Calculated properties

At the r2SCAN+rVV10 level, BiSr (C2/m) shows a small-sphere absorption in water over the 400–700 nm range of 11 μm²/μm³ and a small-sphere absorption in water over the 700–1350 nm range of 3.8 μm²/μm³.
At the DFT-r2SCAN level, Al4Ga3La2Mg (P-4m2) shows a small-sphere absorption in water over the 400–700 nm range of 11 μm²/μm³ and a small-sphere absorption in water over the 700–1350 nm range of 4.7 μm²/μm³.
According to DFT-r2SCAN, Cu2GeLaSi (I4mm) has a small-sphere absorption in water over the 400–700 nm range of 15 μm²/μm³ and a small-sphere absorption in water over the 700–1350 nm range of 6.8 μm²/μm³.
At the DFT-r2SCAN level, CaLaPd5Sb2 (P4/mmm) shows a small-sphere absorption in water over the 400–700 nm range of 21 μm²/μm³ and a small-sphere absorption in water over the 700–1350 nm range of 5.8 μm²/μm³.
According to DFT-r2SCAN, ScMgGaAl (Pmmm) has a small-sphere absorption in water over the 400–700 nm range of 13 μm²/μm³ and a small-sphere absorption in water over the 700–1350 nm range of 5.4 μm²/μm³.
According to DFT-r2SCAN, Ba5Ge2Si (I4/mcm) has a small-sphere absorption in water over the 400–700 nm range of 18 μm²/μm³ and a small-sphere absorption in water over the 700–1350 nm range of 4.9 μm²/μm³.
At the DFT-r2SCAN level, MgNi2PdN (P4/mmm) shows a small-sphere absorption in water over the 400–700 nm range of 17 μm²/μm³ and a small-sphere absorption in water over the 700–1350 nm range of 5.6 μm²/μm³.
According to DFT-r2SCAN, Ir3Rh3W2 (P-6m2) has a small-sphere absorption in water over the 400–700 nm range of 5.8 μm²/μm³ and a small-sphere absorption in water over the 700–1350 nm range of 3.1 μm²/μm³.
According to DFT-r2SCAN, Ti2Cu2Au (P4/mbm) has a small-sphere absorption in water over the 400–700 nm range of 14 μm²/μm³ and a small-sphere absorption in water over the 700–1350 nm range of 4.5 μm²/μm³.
At the DFT-r2SCAN level, Ge3Ir4La2Pd (P-4m2) shows a small-sphere absorption in water over the 400–700 nm range of 15 μm²/μm³ and a small-sphere absorption in water over the 700–1350 nm range of 4.4 μm²/μm³.
According to DFT-r2SCAN, Al2Ir2MnNi2Ti (P-4m2) has a small-sphere absorption in water over the 400–700 nm range of 12 μm²/μm³ and a small-sphere absorption in water over the 700–1350 nm range of 4.1 μm²/μm³.
According to DFT-r2SCAN, GaNd3 (Pm-3m) has a small-sphere absorption in water over the 400–700 nm range of 16 μm²/μm³ and a small-sphere absorption in water over the 700–1350 nm range of 4.0 μm²/μm³.
According to DFT-r2SCAN, Zr5Sn3N (P63/mcm) has a small-sphere absorption in water over the 400–700 nm range of 13 μm²/μm³ and a small-sphere absorption in water over the 700–1350 nm range of 5.2 μm²/μm³.
At the DFT-r2SCAN level, Au4Ca3 (R-3) shows a small-sphere absorption in water over the 400–700 nm range of 27 μm²/μm³ and a small-sphere absorption in water over the 700–1350 nm range of 6.9 μm²/μm³.
At the DFT-r2SCAN level, Ca4IrPd (C2/c) shows a small-sphere absorption in water over the 400–700 nm range of 29 μm²/μm³ and a small-sphere absorption in water over the 700–1350 nm range of 7.8 μm²/μm³.
According to DFT-r2SCAN, In2NiSn4Y2 (Cmmm) has a small-sphere absorption in water over the 400–700 nm range of 14 μm²/μm³ and a small-sphere absorption in water over the 700–1350 nm range of 5.3 μm²/μm³.
According to DFT-r2SCAN, Cu2GaY (P63/mmc) has a small-sphere absorption in water over the 400–700 nm range of 20 μm²/μm³ and a small-sphere absorption in water over the 700–1350 nm range of 9.9 μm²/μm³.
According to r2SCAN+rVV10, Au2P2S6 (C2/m) has a small-sphere absorption in water over the 400–700 nm range of 8.2 μm²/μm³ and a small-sphere absorption in water over the 700–1350 nm range of 8.7 μm²/μm³.
At the DFT-r2SCAN level, ScMg2Zr2 (I4/mmm) shows a small-sphere absorption in water over the 400–700 nm range of 15 μm²/μm³ and a small-sphere absorption in water over the 700–1350 nm range of 4.6 μm²/μm³.
At the DFT-r2SCAN level, CCoCuLa2 (P4/mmm) shows a small-sphere absorption in water over the 400–700 nm range of 20 μm²/μm³ and a small-sphere absorption in water over the 700–1350 nm range of 6.6 μm²/μm³.
At the DFT-r2SCAN level, Cu3Se8 (R-3) shows a small-sphere absorption in water over the 400–700 nm range of 17 μm²/μm³ and a small-sphere absorption in water over the 700–1350 nm range of 16 μm²/μm³.
According to DFT-r2SCAN, AsPtSe2Y4 (P2/m) has a small-sphere absorption in water over the 400–700 nm range of 11 μm²/μm³ and a small-sphere absorption in water over the 700–1350 nm range of 16 μm²/μm³.
At the DFT-r2SCAN level, Ag2ZnZr (P4mm) shows a small-sphere absorption in water over the 400–700 nm range of 23 μm²/μm³ and a small-sphere absorption in water over the 700–1350 nm range of 5.2 μm²/μm³.
At the DFT-r2SCAN level, tantalum phosphide (P-6m2) shows a small-sphere absorption in water over the 400–700 nm range of 9.9 μm²/μm³ and a small-sphere absorption in water over the 700–1350 nm range of 3.0 μm²/μm³.